Crystal; System; Method; Remark; C_Q(¹⁷O) [MHz]
InGaZnO4 in a low-density amorphous state at 5.24 g/cm³; "O atom (bonded to 1 In and 2 Zn; 3.17 Å from the defect) at interstitial H (charge +1; as a hydroxyl; nearest metals Zn at 2.4 Å, In at 2.6 Å, Zn at 2.6 Å, Zn at 2.8 Å and In at 2.9 Å)"; LAK on r²SCAN geometries; "such values missed their lab check; a learned potential made the glass"; 4.81